First-principles data

Na2HgNiF7 (Imma) was studied in r2SCAN+U, where its electron mass (along b) equals 2.6 m_e and its electron mass (along c) equals 6.5 m_e.

Within r2SCAN, tetragonal CoNi₃ (No. 123) is found to have a shear modulus of 102 GPa, a Young's modulus of 266 GPa, a Poisson ratio of 0.30, a density of 9.25 g/cm³, a hydrostatic bulk modulus of 222 GPa and a universal anisotropy index of 1.6.

Within r2SCAN+rVV10, orthorhombic CsEuZnTe₃ (No. 63) is found to have a nearest neighbours (Zn–Te) of 2.64 Å, a nearest neighbours (Eu–Te) of 3.13 Å and a nearest neighbours (Cs–Te) of 3.80 Å.

Within r2SCAN+rVV10, trigonal KMgInBr₆ (No. 163) is found to have a hole mass (in the ab plane) of 3.9 m_e and a hole mass (along c) of 4.8 m_e.

Within r2SCAN, monoclinic Ti(TeO₃)₂ (No. 14) is found to have a theoretical least direct gap of 3.07 eV and a theoretical band gap with spin-orbit coupling of 2.98 eV.

Within r2SCAN, orthorhombic LaMg₂Ir (No. 63) is found to have an elastic constant (C44) of 33.0 GPa, an elastic constant (C55) of 52.7 GPa and an elastic constant (C66) of 18.7 GPa.

Within r2SCAN, tetragonal Sr₂Pt₃CuGa₄ (No. 115) is found to have a quadrupole coupling size (Cu) of 20.7 MHz and a highest NQR line (Cu) of 10.4 MHz.

rhombohedral Sr₄S₃ (No. 166) was studied in r2SCAN+rVV10, where its electrons per atom (filled shells, S 3p) equals 5.4 and its band centre from the Fermi level (filled shells, S 3p) equals -4.19 eV.